Crystal & Symmetry & Case & Functional & Remark & Electron affinity [eV] & expt. \\
\hline
alpha-GeTe & R3m & (11-20) surface, 6.3 Å film & DFT (r2SCAN) & - & 4.33 & GeTe (R3m): electron affinity = 4.2 eV (2e+20 carriers per cm³, from Al-Al2O3-GeTe junction, tunnelling) \\
(11-20)-oriented LaAgO$_2$ surface & P6$_3$/mmc & 3.8 Å thick film & DFT (r2SCAN) & - & 1.75 & - \\
bismuth tellurium iodide & P3m1 & atomically thin sheet, N = 3 layers & PBE+D3(BJ) & doubtful & 5.00 & - \\
ZnSiN2 & P3m1 & (11-20) surface, 4.6 Å film & DFT (PBE) & - & 4.39 & - \\
orthorhombic tridymite (silicon(IV) oxide) & C222$_1$ & (1 1 0) facet, 13.2 Å thick film & hybrid DFT (HSE06) & - & 4.41 & SiO2 (amorphous): electron affinity = 0.9 eV (298 K) \\
(11-20)-oriented PbSnSe$_2$ surface & R-3m & 4.3 Å thick film & DFT (PBE) & - & 3.38 & - \\
SnGeBr2I2 & P2/m & sheet, 1 layer & HSE06@PBE & - & 3.95 & - \\
CaCd2P2 & P-3m1 & (11-20) surface, 4.3 Å film & PBE+D3(BJ) & - & 3.55 & - \\
MgHg2STe2 & P3m1 & (11-20) surface, 4.5 Å film & PBEsol+D3(BJ) & - & 3.67 & - \\
(0 0 1)-oriented MgHf$_2$O$_5$ surface & Cmcm & 5.2 Å thick film & DFT (PBE) & - & 2.27 & - \\
cubic NiP2 & Pa-3 & (001) surface, 5.4 Å film & DFT (r2SCAN) & - & 4.79 & - \\
copper monoiodide & P3m1 & atomically thin sheet, N = 3 layers & PBE+D3(BJ) & - & 3.00 & CuI (F-43m): electron affinity = 3 eV \\
(1 1 0)-oriented Li$_2$ClBr surface & P4/mmm & 10.7 Å thick film & PBE+D3(BJ) & - & 1.40 & - \\
(0 1 0)-oriented Zn$_4$S$_3$Se surface & Cm & 9.8 Å thick film & r2SCAN+rVV10 & - & 3.62 & - \\
(0 1 0)-oriented Ge$_5$Si surface & Imm2 & H-terminated 6.1 Å slab & DFT (r2SCAN) & - & 3.17 & - \\
(11-20)-oriented GaAlO$_3$ surface & R-3 & 7.4 Å thick film & HSE06@PBE & - & 4.49 & - \\